Computed values

HSE06 predicts that Mg on Hf's site in monoclinic HfO2 [P21/c] (net spin 1 μB at charge +1 and 0 μB at charge 0) (remark: the same atoms are lower as another defect; the host also self-traps holes; such energies were too low in their lab check) has an optical ionization energy (vertical) for hole detrapping from charge +1 of 2.10 eV.